First-principles data

Crystal & Space group & Case & Theory & Remark & WF [eV] \\
\hline
ordered TiCl$_{1.5}$Br$_{1.5}$ & - & lead-on-titanium substitution in a sheet, 1 in 8 & r²SCAN+rVV10 & - & 5.7 \\
TiPtSe$_{2}$Te$_{2}$ & Pm & 2D slab, 2 layers & DFT (LDA) & doubtful & 5.2 \\